Computed values

Calculations on a 2D sheet of TiZrNTe2 (-0.75% equibiaxial in-plane strain) with MACE-MPA-0 (machine-learned potential) yield an E_strain of 1.046 meV per atom and an average in-plane stress σ2D (+ tensile, − compressive) of -1.094 N/m.
Calculations on ordered W0.5Mo0.5Al5 (P312) (-1% strain applied along the [11-20] axis) with EAM (force field) yield an E_strain of 0.371 meV per atom and a uniaxial tensile stress (negative in compression) of -0.750 GPa.
With MACE-MPA-0 (machine-learned potential), we obtain for ZrNb2MoN4 (P2/m) (+1.6% strain applied along the [010] axis) an E_strain of 2.992 meV per atom and a uniaxial tensile stress (negative in compression) of 5.302 GPa.
Calculations on Cd4Se3Te (P3m1) (+1.2% biaxial strain in the (0001) plane) with bond-order (force field) yield an E_strain of 2.131 meV per atom and an average in-plane stress (σxx + σyy)/2 (tensile > 0) of 0.978 GPa.
With PET-MAD-S 1.6 (machine-learned potential), we obtain for Cd5S3Se2 (R3m) (-1.5% biaxial strain in the (11-20) plane, other dimensions held) an E_strain of 4.772 meV per atom and an average in-plane stress (σxx + σyy)/2 (tensile > 0) of -1.941 GPa.
Calculations on Bi2Te2Se (R-3m) (under biaxial strain of -4.5% in the (0001) plane) with LDA yield an E_strain of 32.45 meV per atom and an average in-plane stress (σxx + σyy)/2 (tensile > 0) of -3.853 GPa.
With PET-OMat-S (machine-learned potential), we obtain for ZnTe (under biaxial strain of +0.8% in the (001) plane) an E_strain of 0.548 meV per atom and an average in-plane stress (σxx + σyy)/2 (tensile > 0) of 0.372 GPa.
With MACE-MPA-0 (machine-learned potential), we obtain for TiSiO4 (P2) (under biaxial strain of -3% in the (100) plane) an E_strain of 4.856 meV per atom and an average in-plane stress (σxx + σyy)/2 (tensile > 0) of -1.720 GPa.
With GFN1-xTB (tight binding), we obtain for ordered Sn0.6Ge0.2Si0.2 (R3m) (under biaxial strain of -2% in the (0001) plane) an E_strain of 6.300 meV per atom and an average in-plane stress (σxx + σyy)/2 (tensile > 0) of -1.686 GPa.
Calculations on TaNbVN3 (Pm) ((100)-plane biaxial strain: +2.4%, cell clamped out of plane) with MACE-MPA-0 (machine-learned potential) yield an E_strain of 26.41 meV per atom and an average in-plane stress (σxx + σyy)/2 (tensile > 0) of 16.28 GPa.
Calculations on ordered Ga0.5Al1.5O3 (Cm) (applied [100]–[010] shear of +3.6%) with PET-MAD-S 1.6 (machine-learned potential) yield an E_strain of 4.767 meV per atom and a σ_shear of 4.419 GPa.
Calculations on TaNbTiN3 (P-6m2) (-1% strain applied along the [11-20] axis) with PET-OMat-S (machine-learned potential) yield an E_strain of 1.421 meV per atom and a uniaxial tensile stress (negative in compression) of -4.502 GPa.
Calculations on SnMoS4 (P-6m2) (under biaxial strain of +1.2% in the (0001) plane) with r2SCAN+rVV10 yield an E_strain of 4.350 meV per atom and an average in-plane stress (σxx + σyy)/2 (tensile > 0) of 2.884 GPa.
With SevenNet-0 (machine-learned potential), we obtain for ordered Sr0.5Ca1.5ZnN2 (Amm2) (under biaxial strain of -0.75% in the (001) plane) an E_strain of 0.760 meV per atom and an average in-plane stress (σxx + σyy)/2 (tensile > 0) of -0.956 GPa.
With CHGNet 0.3.0+D3(BJ) (machine-learned potential), we obtain for HfSnO4 (Cmmm) (under biaxial strain of +0.8% in the (001) plane) an E_strain of 1.373 meV per atom and an average in-plane stress (σxx + σyy)/2 (tensile > 0) of 2.106 GPa.
Calculations on a 2D sheet of PbPS3 (+2% equibiaxial in-plane strain) with PBE yield an E_strain of 3.551 meV per atom and an average in-plane stress σ2D (+ tensile, − compressive) of 0.758 N/m.
Calculations on GeSi2O6 (C222) ((001)-plane biaxial strain: +1%, cell clamped out of plane) with PBE yield an E_strain of 2.070 meV per atom and an average in-plane stress (σxx + σyy)/2 (tensile > 0) of 2.223 GPa.
Calculations on ordered Ge0.5Sn0.5S1.5Se0.5 (P3m1) ((0001)-plane biaxial strain: -4.5%, cell clamped out of plane) with r2SCAN+D3(BJ) yield an E_strain of 55.53 meV per atom and an average in-plane stress (σxx + σyy)/2 (tensile > 0) of -9.760 GPa.
With PET-OMat-S+D3(BJ) (machine-learned potential), we obtain for ordered Ge0.25Si0.75O2 (C2) (under biaxial strain of -1% in the (100) plane) an E_strain of 0.405 meV per atom and an average in-plane stress (σxx + σyy)/2 (tensile > 0) of -0.470 GPa.
With PET-OMat-S (machine-learned potential), we obtain for BeZn3S4 (P3m1) (under biaxial strain of -1% in the (11-20) plane) an E_strain of 1.735 meV per atom and an average in-plane stress (σxx + σyy)/2 (tensile > 0) of -1.487 GPa.
Calculations on SnWTe4 (P-6m2) (under biaxial strain of +3% in the (0001) plane) with rev-vdW-DF2 (remark: doubtful) yield an E_strain of 16.75 meV per atom.
With LDA, we obtain for TiSn2S2Se4 (P3m1) (+2% strain applied along the [11-20] axis) an E_strain of 2.841 meV per atom and a uniaxial tensile stress (negative in compression) of 1.955 GPa.
Calculations on ordered LiCd0.5Zn0.5F3 (R3) (+0.8% strain applied along the [11-20] axis) with SevenNet-0 (machine-learned potential) yield an E_strain of 0.169 meV per atom and a uniaxial tensile stress (negative in compression) of 0.567 GPa.
With CHGNet 0.3.0 (machine-learned potential), we obtain for CoAuIn4 (R-3m) (+2.4% biaxial strain in the (10-10) plane) (remark: doubtful: it relaxed to a cell whose proportions differ from the given one's by over 8%) an E_strain of 1.636 meV per atom and an average in-plane stress (σxx + σyy)/2 (tensile > 0) of 0.538 GPa.
With CHGNet 0.3.0 (machine-learned potential), we obtain for Ba3WO6 (R-3) (under biaxial strain of -0.8% in the (0001) plane) an E_strain of 0.643 meV per atom and an average in-plane stress (σxx + σyy)/2 (tensile > 0) of -0.666 GPa.
Calculations on Ag5CuSn2 (Pm) (+1% biaxial strain in the (001) plane) with PET-OMat-S (machine-learned potential) yield an E_strain of 0.489 meV per atom and an average in-plane stress (σxx + σyy)/2 (tensile > 0) of 0.310 GPa.
With PET-OMAD-S+D3(BJ) (machine-learned potential), we obtain for K3BiO3 (P213) (under biaxial strain of -1.5% in the (111) plane) an E_strain of 0.943 meV per atom and an average in-plane stress (σxx + σyy)/2 (tensile > 0) of -0.506 GPa.
Calculations on Fe3Co4Pt (Cmmm) (+1.2% uniaxial strain along [001]) with EAM (force field) (remark: doubtful: it relaxed to a cell whose proportions differ from the given one's by over 8%) yield an E_strain of 1.091 meV per atom and a uniaxial tensile stress (negative in compression) of 2.574 GPa.
Calculations on NiSi (Pmmn) (under biaxial strain of +0.75% in the (001) plane) with PET-OMat-S (machine-learned potential) yield an E_strain of 1.204 meV per atom and an average in-plane stress (σxx + σyy)/2 (tensile > 0) of 2.192 GPa.
With PBE, we obtain for LaCeBr6 (P-6) (+3% [0001] uniaxial strain, lateral dimensions fixed) (remark: doubtful) an E_strain of 5.093 meV per atom.
Calculations on Al2SnO5 (Cmcm) (under biaxial strain of -0.8% in the (001) plane) with MACE-MPA-0 (machine-learned potential) yield an E_strain of 1.306 meV per atom and an average in-plane stress (σxx + σyy)/2 (tensile > 0) of -2.339 GPa.
Calculations on Y4AsO4Cl (P2/m) (+0.5% strain applied along the [010] axis) with r2SCAN yield an E_strain of 0.166 meV per atom and a uniaxial tensile stress (negative in compression) of 0.727 GPa.